Calculated properties

Q: What does r²SCAN+U give for Ba₆Mn₅O₁₅ (space group R32, No. 155)?
A: The calculated density is 5.90 g/cm^3 and the formation energy with respect to competing phases is 1 meV atom⁻¹.